crystal, case, theory, remark, lowest stable charge [e]
m-HfO2, barium–tantalum complex (BaHf–TaHf), hybrid DFT (HSE06), shallow levels aren't counted, -3